DFT results

According to r²SCAN, a (0001) slab of La3CsP2Se2 (space group R-3m) has an ionization potential (IP) of 1.50 eV.
At the r²SCAN level, a (10-14) slab of PbBaTe2 (space group R-3m) shows an ionization potential (IP) of 4.66 eV.